Computed values

Within r2SCAN+rVV10, one He atom in Si4O5N2 glass (remark: not checked against measurements; a learned potential made the glass) is found to have an energy barrier for permeation from the gas phase to the highest saddle point on the most favourable path through the glass, median across 5 simulation cells of 0.37 eV, a permeation activation energy E_P including zero-point energy (highest point of the easiest path across the glass, gas-phase reference, 5-cell median) of 0.42 eV, an overall diffusion barrier along the optimal minimum-energy path (MEP) through the glass, referenced to the lowest-energy site (5-cell median) of 0.41 eV and an E_top − E_site for diffusion, ZPE included (highest point of the easiest path through the glass above the lowest-energy site, 5-cell median) of 0.45 eV.
Within PBE0-D3(BJ) on r2SCAN+rVV10 geometries, one He atom in HfSiO4 glass (at one supercell's bottleneck, ringed by 2 Hf, 3 Si and 5 O atoms and centred 2.28 Å from the nearest atom of the empty host, with a closest He–O contact of 2.39 Å) (remark: not checked against measurements; a learned potential made the glass) is found to have an overall permeation barrier along the optimal minimum-energy path (MEP) through the glass, referenced to the isolated gas species of 0.24 eV and a percolation barrier for diffusion through the glass, measured from the deepest site of 0.30 eV.
One Xe atom in amorphous sp²-bonded BN (at one cell's bottleneck, in a ring of 7 B and 7 N atoms, centred 1.55 Å from the nearest atom of the undisturbed glass, closest contact Xe to B 2.44 Å) was studied in r2SCAN+rVV10 (remark: not checked against measurements; the glass is a bond-switching model; bonds of the glass change), where its overall permeation barrier along the optimal minimum-energy path (MEP) through the glass, referenced to the isolated gas species equals 6.48 eV, its percolation barrier for diffusion through the glass, measured from the deepest site equals 6.64 eV and its zero-point contribution to the permeation barrier equals 0.02 eV.
One NO molecule in H-free a-SiO_xC_y with 9 at.% C (cell composition Si42C10O64) was studied in PBE0-D3(BJ) on r2SCAN+rVV10 geometries (remark: not checked against measurements; the glass is a bond-switching model; the search can miss sites where the gas takes an electron or reacts; in some cells what the saddle joins is unconfirmed, or the top is approximate, as no saddle converged, or the barrier is only a lower bound for its path), where its energy barrier for permeation from the gas phase to the highest saddle point on the most favourable path through the glass, median across 5 simulation cells equals 0.37 eV and its overall diffusion barrier along the optimal minimum-energy path (MEP) through the glass, referenced to the lowest-energy site (5-cell median) equals 0.67 eV.
Within PBE0-D3(BJ) on r2SCAN+rVV10 geometries, one N2 molecule in organosilicate glass (SiCOH) with 25% of its bridges as Si-CH2-Si (Si32C16O48H32 model) (at the bottleneck of one simulation cell, in a ring of 8 Si, 2 C and 6 O atoms, centered 1.65 Å from the nearest atom of the unperturbed glass, shortest contact N–H 2.45 Å) (remark: not checked against measurements; the glass is a bond-switching model) is found to have an overall permeation barrier along the optimal minimum-energy path (MEP) through the glass, referenced to the isolated gas species of 0.57 eV and a percolation barrier for diffusion through the glass, measured from the deepest site of 0.85 eV.
One He atom in amorphous ZrO2 (at one cell's bottleneck, in a ring of 4 Zr and 4 O atoms, centred 1.55 Å from the nearest atom of the undisturbed glass, closest contact He to O 2.03 Å) was studied in PBE0-D3(BJ) on r2SCAN+rVV10 geometries (remark: not checked against measurements; a learned potential made the glass; bonds of the glass change), where its overall permeation barrier along the optimal minimum-energy path (MEP) through the glass, referenced to the isolated gas species equals 1.64 eV and its percolation barrier for diffusion through the glass, measured from the deepest site equals 1.29 eV.
Within r2SCAN on r2SCAN+rVV10 geometries, one N2 molecule in amorphous SiO2 of low density (remark: not checked against measurements; the glass is a bond-switching model; in some cells one of the path's saddles is unconfirmed, so the barrier may be too low, or the top is approximate, as no saddle converged, or what the saddle joins is unconfirmed, or the barrier is only a lower bound for its path) is found to have an energy barrier for permeation from the gas phase to the highest saddle point on the most favourable path through the glass, median across 5 simulation cells of 0.14 eV and an overall diffusion barrier along the optimal minimum-energy path (MEP) through the glass, referenced to the lowest-energy site (5-cell median) of 0.22 eV.
One N2 molecule in HfO2 glass (bottleneck geometry for a single cell: centre to nearest atom of the empty glass 1.88 Å, ring composition 4 Hf and 4 O, shortest guest–glass separation N···O 2.24 Å) was studied in PBE0-D3(BJ) on r2SCAN+rVV10 geometries (remark: not checked against measurements; a learned potential made the glass; bonds of the glass change; for the intact gas, which may also react with the glass; a lower path may be missing), where its overall permeation barrier along the optimal minimum-energy path (MEP) through the glass, referenced to the isolated gas species equals 4.25 eV and its percolation barrier for diffusion through the glass, measured from the deepest site equals 2.74 eV.
Within PBE0-D3(BJ) on r2SCAN+rVV10 geometries, one triplet O2 molecule in a-SiO2 (1 OH per 6 Si, Si36O75H6 supercell) (one amorphous cell, at the diffusion path's bottleneck, nearest atom 0.63 Å from its center in the gas-free matrix, minimum penetrant–matrix distance O–H 1.97 Å) (remark: not checked against measurements; the glass is a bond-switching model; the search can miss sites where the gas takes an electron or reacts) is found to have an overall permeation barrier along the optimal minimum-energy path (MEP) through the glass, referenced to the isolated gas species of 0.84 eV and a percolation barrier for diffusion through the glass, measured from the deepest site of 1.04 eV.
One H2 molecule in Al2O3 glass (bottleneck geometry for a single cell: centre to nearest atom of the empty glass 1.88 Å, ring composition 4 Al and 4 O, shortest guest–glass separation H···O 1.99 Å) was studied in rev-vdW-DF2 on r2SCAN+rVV10 geometries (remark: not checked against measurements; a learned potential made the glass), where its overall permeation barrier along the optimal minimum-energy path (MEP) through the glass, referenced to the isolated gas species equals 2.06 eV and its percolation barrier for diffusion through the glass, measured from the deepest site equals 1.85 eV.
One He atom in FSG (SiOF) with 7 at.% F (modeled as Si36F8O68) (bottleneck geometry for a single cell: centre to nearest atom of the empty glass 2.21 Å, ring composition 11 Si and 11 O, shortest guest–glass separation He···O 2.42 Å) was studied in r2SCAN on r2SCAN+rVV10 geometries (remark: not checked against measurements; the glass is a bond-switching model), where its overall permeation barrier along the optimal minimum-energy path (MEP) through the glass, referenced to the isolated gas species equals 0.19 eV and its percolation barrier for diffusion through the glass, measured from the deepest site equals 0.20 eV.
Within r2SCAN+rVV10, one Ar atom in phosphosilicate glass with one P to eight Si (modelled as Si32P4O74) (at one cell's bottleneck, in a ring of 11 Si, 1 P and 12 O atoms, centred 2.11 Å from the nearest atom of the undisturbed glass, closest contact Ar to O 2.59 Å) (remark: not checked against measurements; the glass is a bond-switching model) is found to have an overall permeation barrier along the optimal minimum-energy path (MEP) through the glass, referenced to the isolated gas species of 1.00 eV, a percolation barrier for diffusion through the glass, measured from the deepest site of 1.27 eV and a zero-point contribution to the permeation barrier of 0.02 eV.